Calculated properties

## O interstitial at the Σ3 (112)[1-10] symmetric tilt grain boundary in CsCl-type RhAl, one impurity atom per 0.87 nm²
GGA-PBEsol results
remark: not checked against measurements
segregation energy from an interstitial site in bulk RhAl (negative if bound) (most stable site): -1.69 eV